Calculated properties

Formula; Space group; System; Theory; Remark; Result
YBa2Ag3O6; P4/mmm; at 16 GPa; DFT (r2SCAN); -; mean atomic volume 14.9 Å³ per atom
Ag2SiSSe2; Cmc2_1; -; PET-OMAD-S (machine-learned potential); without LO-TO splitting; top zone-centre optical mode 459 cm^-1